Calculations on Ti2Se (P6_3/mmc, #194) with PBEsol yield a density of states within about 0.2 eV of the Fermi level of 0.601 states/eV per atom, a shear modulus (Hill average) of 71.87 GPa, a Young's modulus (Hill average) of 180.3 GPa, an elastic constant C11 of 182.6 GPa, an elastic constant C12 of 72.01 GPa and an elastic constant C13 of 87.30 GPa.

Calculations on ZrFe2Sb (P6_3/mmc, #194) with r²SCAN+rVV10 (remark: not the ground state) yield a density of states within about 0.2 eV of the Fermi level of 0.659 states/eV per atom, a spin polarisation near the Fermi level of -25.08 % and a largest spin moment on one atom of 2.531 μB.

With PBEsol+SOC, we obtain for ZrMnPd6 (P4/mmm, #123) a density of states within about 0.2 eV of the Fermi level of 0.580 states/eV per atom, a largest spin moment on one atom of 3.857 μB and a largest orbital moment on one atom, in size of 0.009 μB.

Calculations on HfZr3N4 (C2/m, #12) with LDA yield a density of states within about 0.2 eV of the Fermi level of 0.315 states/eV per atom.

With optPBE-vdW, we obtain for Zr3Co2Ga3 (P-62m, #189) (sheared by +4.5% between the [1-100] and [0001] axes) a density of states within about 0.2 eV of the Fermi level of 0.583 states/eV per atom.

With LDA, we obtain for B2 RhIn ((001) in-plane biaxial strain of +1.5%) a density of states within about 0.2 eV of the Fermi level of 0.549 states/eV per atom and a mean Fermi velocity of 4.007 10⁵ m/s.

Calculations on In3P2Sb (I4/mmm) (at 2 GPa) with HISS yield a density of states within about 0.2 eV of the Fermi level of 0.355 states/eV per atom.

Calculations on Cu2ZnSi2 (C2/m) (+2% biaxial strain in the (001) plane) with LDA yield a density of states within about 0.2 eV of the Fermi level of 0.322 states/eV per atom.

With BEEF-vdW, we obtain for Hf4Mn (Ibam, #72) ((001) in-plane biaxial strain of -0.5%) a density of states within about 0.2 eV of the Fermi level of 1.116 states/eV per atom, a spin polarisation near the Fermi level of -10.10 % and a largest spin moment on one atom of 0.758 μB.

With HSE06, we obtain for CoPt3Ni2Si3 (Imm2, #44) (uniaxial strain ε = +1% along [001]) a density of states within about 0.2 eV of the Fermi level of 0.413 states/eV per atom.

With r²SCAN+D3(BJ), we obtain for W2ZrS5Te (P3m1, #156) a density of states within about 0.2 eV of the Fermi level of 0.226 states/eV per atom, a shear modulus (Hill average) of 29.94 GPa, a Young's modulus (Hill average) of 75.27 GPa, an elastic constant C11 of 180.7 GPa, an elastic constant C12 of 62.05 GPa and an elastic constant C13 of 10.92 GPa.

Calculations on CuInOTe (P4/nmm, #129) with SCAN yield a density of states within about 0.2 eV of the Fermi level of 0.324 states/eV per atom.